Compound & Space group & System & Theory & Density of states N(E) averaged over approximately E$_F$ ± 0.2 eV [states/eV per atom] \\
\hline
Ta$_3$ZrN$_4$ & P$\bar{6}$m2 & using the Ta$_3$NbN$_4$ cell parameters & r2SCAN & 0.244 \\
Sr$_2$ZnCd$_3$Sn$_2$Si$_2$ & C2 & - & LDA & 0.277 \\